## gas-phase reaction Si(CH3)3(OC(CH3)(CHC(CH3)(O))) → Si(CH3)(OC(CH3)(CHC(CH3)(O))) + C2H6
CCSD(T)//PBE0-D3(BJ) results
remark: not checked against measurements
ΔrH(298 K): 144.2 kJ mol⁻¹

## amorphous SiO2 with F (rearranged, 2.1 O replaced per nm², 2 F added per O removed), in-plane supercell area: 1.45 nm2
RPBE//r²SCAN+rVV10 results
remark: one patch of a glass that a learned potential made
change in the vacuum level from the unmodified surface, with potentials aligned deep in the slab: 0.05 eV

## reaction Si3H8* + Cl* → SiH3SiH2SiH2* + HCl* on Si-terminated NiSi2(111)
harmonic transition-state theory on RPBE//rev-vdW-DF2 results
log10 of the forward rate constant in s⁻¹ at 200 °C, per site at unit coverages: -3.5
log10 of the forward rate constant in s⁻¹ at 300 °C, per site at unit coverages: -0.7
log10 of the forward rate constant in s⁻¹ at 400 °C, per site at unit coverages: 1.3
log10 kb (s⁻¹ per site, unit coverages) at 300 °C: 3.6

## slab model of the antipolar orthorhombic Pbca HfO2 (100) surface (free-standing, 12 cation layers), indices in the a, b, c = 10.0, 5.2, 5.0 Å setting, adsorbate-free
r²SCAN+rVV10 results
remark: not checked against measurements
avg. bond length (cation layer no. 1 from the surface, top/bottom avg.): 2.075 Å
avg. bond length (cation layer no. 2 from the surface, top/bottom avg.): 2.128 Å
avg. bond length (cation layer no. 3 from the surface, top/bottom avg.): 2.134 Å
avg. bond length (cation layer no. 4 from the surface, top/bottom avg.): 2.132 Å
avg. bond length (cation layer no. 5 from the surface, top/bottom avg.): 2.132 Å
avg. bond length (cation layer no. 6 from the surface, top/bottom avg.): 2.132 Å

## amorphous InGaZnO4, O atom (neighbours Ga at 1.86 Å (which has 4 O), Zn at 1.95 Å (4 O), In at 2.10 Å (5 O)), defect-free, quenched sample 1, 1 eV broadening, energy scale calibrated to ZnO's measured peak
LAK with a full core hole on r²SCAN geometries results
remark: such values missed their lab check; a learned potential made the glass
O K-edge onset energy (σ = 0.25 Mb): 531.57 eV
center of gravity of the O K-edge absorption from 528 to 548 eV: 538.63 eV
position of the 1st of 3 absorption peaks at the O K edge: 534.5 eV
O K-edge absorption peak energy (2nd of 3 peaks): 538.6 eV
E_peak (O K-edge absorption, peak 3 of 3): 541.2 eV

## a-WO3 with 4.1 OH/nm² (W native oxide model), reaction [C2H3O2]* + Ru(EtCp)2 → EtCp* + [C2H3O2]Ru(EtCp) (Ru(EtCp)2 = bis(ethylcyclopentadienyl)ruthenium) at a full inhibitor layer of acetic acid (bound by AcOH + OH* → C2H3O2* + H2O; 3.4 per nm²), less one molecule per cell,, supercell area 1.46 nm², p_gas = 10 Pa
transition-state theory on rev-vdW-DF2//r²SCAN+rVV10 results
remark: not checked against measurements; a higher saddle may lie on the way; an inhibitor lifts off the surface, over an unknown barrier; from a constrained structure, not a true saddle; its electronic state is in doubt; may be too low, as electrons probably enter the slab's coarsely sampled conduction band; one patch of a glass that a learned potential made; with estimated vibrations
log10 of the surface reaction rate constant relative to the adsorbed state, k in s⁻¹, T = 250 °C: -10.6

## surface reaction HCOOH(ads) → HCOO(ads) + H(ads) on Ru(0001) precovered with 1.3 ethylcyclopentadienyl groups per nm², periodic surface cell of 1.59 square nanometres
RPBE//rev-vdW-DF2 results
remark: not checked against measurements
reaction energy at infinite separation of the adsorbed species: -0.72 eV

## vacant O site with 2 N occupying 2 adjacent O sites, near the amorphous Al2O3/amorphous InGaZn4O7 interface, a-Al2O3 side of interface 1, d = 0.2 Å
r2SCAN meta-GGA results
remark: one site in one model; a metastable level in HSE06; the glass itself may hold the carrier; a nearby site is lower; a lower state of another sort isn't counted; includes a wider rearrangement of the stack; the same calculation in HSE06 missed its lab check
+2/+1 trap level above the valence band edge of amorphous InGaZn4O7: 1.09 eV
+1/0 trap level above the valence band edge of amorphous InGaZn4O7: 0.92 eV

## decomposition of MoN(PF3)2* to Mo(PF3)2* + N* on the Mo/N-terminated (001) surface of β-Mo2N
RPBE//rev-vdW-DF2 results
barrier height from the adsorbed reactant to the transition state: 0.64 eV

## Ir(CH2CHCH)(CO)3* dissociation into Ir(CO)3* and CH2CHCH* on Ir(211)
RPBE//rev-vdW-DF2 results
remark: the barrier may be far too high, as the path may not begin at the reactant's lowest pose; only an estimate, as no saddle converged
barrier height from the adsorbed reactant to the transition state: 0.76 eV

## the gas-phase dissociation TeHI → TeH + I
r²SCAN-D4//ωB97X-D3(BJ) results
remark: not checked against measurements
energy required to break the bond at T = 0 K: 1.58 eV

## the gas-phase reaction BCl2(NHiPr) → BCl2(NH2) + propene
CCSD(T)//PBE0-D3(BJ) results
remark: not checked against measurements
single-step barrier height in enthalpy at 298 K: 331.9 kJ mol⁻¹

## bare Cu(111), C atom (bonded to 2 H, C and Ga; one of 3 alike) of intact adsorbed GaEt3, coverage 1.14 per nm²
r²SCAN ΔSCF on r²SCAN+rVV10 geometries results
remark: not checked against measurements
core-level C 1s binding-energy shift (relative to C bonded to 2 H, C and Ga in gaseous GaEt3, after adding the adsorbate-free surface's work function): -1.65 eV
initial-state part of the C 1s shift (relative to C bonded to 2 H, C and Ga in gaseous GaEt3, after adding the adsorbate-free surface's work function): 0.68 eV
final-state (screening) part of the C 1s shift (relative to C bonded to 2 H, C and Ga in gaseous GaEt3, after adding the adsorbate-free surface's work function): -2.33 eV

## 4H-SiC, W_i defect, 4H polytype, charge +3, spin 1/2, about Cs symmetry, nucleus: W with 6 C at 1.98 to 2.48 Å and 5 Si at 2.25 to 2.50 Å, part of the defect and with the most spin
DD-PBE0 on HSE06 geometries results
remark: transition-metal guests' couplings missed their lab check; the orbital term is left out, and may be large; the isotropic part lacks core polarization
anisotropic ¹⁸³W hyperfine coupling constant b (A∥ = a + 2b): -16.4 MHz

## O in an interstitial site at the (011) twin boundary of MnP-structured NiSi, 0.66 nm² per solute atom
RPBE results
remark: not checked against measurements
solute-induced change in the work of separation per solute atom in the Rice-Wang model, solute staying where cleavage leaves it (negative = embrittling): -2.49 eV

## gaseous OsC4O4 in the saturated vapor over solid Os3(CO)12, molecular solid, P21/c, 4 f.u. per primitive cell
PBE0-D4//rev-vdW-DF2 results
remark: the same calculation in rev-vdW-DF2 missed its lab check on differences between like compounds; melting and decomposition are ignored; this method overstates metal-organics' vapor pressures, on average over tenfold
equilibrium mole fraction at the temperature corresponding to a vapor pressure of 1 mmHg: 1.2e-14

## AlN (P63mc), (10-10) cleavage through a layer of substitutional In on Al sites, hexagonal wurtzite, indium at 1.62 atoms per nm² or 1 per 4 primitive cells in the plane, uncharged cell, split between atomic planes 1.79 Å apart exposing Al and N on both surfaces, In on the relaxed free surface after separation
r2SCAN meta-GGA results
Bader charge on In: 1.45 e
closest In-N contact: 2.031 Å
z(In) − z(topmost host atom): 0.07 Å

## hydroxylated bixbyite In2O3(111), with 3.4 bridging OH per nm², after replacing 1.1 OH per nm² by Br, in-plane supercell area: 1.78 nm2
RPBE//r²SCAN+rVV10 results
change in the vacuum level from the unmodified surface, with potentials aligned deep in the slab: 0.70 eV

## amorphous Ga-Zn oxide (Ga:Zn = 1:1), O atom (bonded to 1 Ga and 2 Zn; 2.67 Å from the defect) at interstitial H (charge -1; as H on metal; nearest metals Zn at 1.6 Å, Zn at 1.9 Å, Ga at 2.2 Å, Ga at 3.0 Å and Ga at 3.1 Å)
LAK on r²SCAN geometries results
remark: such values missed their lab check; a learned potential made the glass; usually not the lowest form at this charge
NQCC C_Q for ¹⁷O: 5.19 MHz

## the reaction CoCp(CO)2(g) + 2 SiHCl3(g) + 1/2 H2(g) → CoSi(s) + SiCl4(g) + CpH(g) + 2 CO(g) + 2 HCl(g)
RPBE//rev-vdW-DF2 results
remark: this method missed its lab check, putting depositions too far uphill
electronic energy change of the reaction, ΔE: 1.91 eV
Gibbs reaction energy at 200 °C, all gases at 1 bar each: 0.25 eV
Gibbs reaction energy at 300 °C, all gases at 1 bar each: -0.08 eV
Gibbs reaction energy at 400 °C, all gases at 1 bar each: -0.41 eV

## pristine TiN(100), reaction [C4H9S]* + Ru(tmm)(CO)3 → [C4H9S]Ru(tmm)(CO)2* + CO (Ru(tmm)(CO)3 = tricarbonyl(trimethylenemethane)ruthenium) at a full inhibitor layer of butanethiol (bound by BuSH → C4H9S* + ½ H2; 5.6 per nm²), 1.78 nm² periodic slab model
optB88-vdW//r²SCAN+rVV10 results
remark: not checked against measurements; from a constrained structure, not a true saddle; its electronic state is in doubt; the reference layer relaxed to a lower form
ETS − EIS, with the adsorbed state as initial state (IS): 5.11 eV

## otherwise H-covered Si(110), reaction GeH3CH3(g) → GeH2CH3* + H* (dissociative adsorption) at two bonded surface atoms (bare Si and bare Si), 1.25 nm² cell
rev-vdW-DF2//r²SCAN+rVV10 results
remark: r2SCAN+rVV10 missed its lab check on barriers
surface reaction barrier from the adsorbed reactant, E_act: 0.44 eV
ΔE‡ measured from the infinitely separated reactants: -0.08 eV
energy barrier of the reverse step: 2.15 eV
energetic span of the reaction path (largest rise from any state to a later one): 0.44 eV

## Ti at the coincidence interface of Mo(110) with O-terminated α-quartz SiO2(0001), one solute atom per 1.19 nm², matched at 17:6 surface cells, rotated by 4.7°, SiO2 strained by -0.9% and -4.3%
GGA-PBEsol results
remark: the same calculation in r2SCAN missed its lab check; an idealized interface, with no sites tried inside the SiO2; the partner has distorted; the conductor would break within itself first; the fracture surfaces are metastable; the bare oxygen-rich face may have a lower form
ΔW_sep per solute atom (Rice-Wang), solute on the Mo fracture surface, negative for embrittlement: 0.73 eV

## gaseous FeI2(CO)2, name: dicarbonyldiiodoiron
ωB97M-V//ωB97X-D3(BJ) results
remark: not checked against measurements; a ground state's spin is unsure
electron affinity E(optimized neutral) − E(optimized anion): 2.84 eV